BaSrUNiO6 (space group F-43m)
functional: HISS
remark: doubtful: the cell and its end members may not have kept one structure
ΔH_mix relative to Ba₂UNiO₆ (Fm3̄m) and Sr₂UNiO₆ (Fm3̄m): 4.646 meV/atom